Calculations on substitutional Os on the Hf site in monoclinic HfO2 [P21/c] (charge -1, spin 1/2, about C1 symmetry, nucleus: Hf with 7 O at 2.03 to 2.26 Å, 3.33 Å from the atom with the most spin) with DFT-HSE06 (remark: hardly checked against measurements for such a metal; the isotropic part lacks core polarization) yield an isotropic hyperfine coupling constant of ¹⁷⁷Hf of 13.0 MHz and a ¹⁷⁷Hf dipolar HFC A_dip (A∥ = A_iso + 2A_dip) of 0.57 MHz.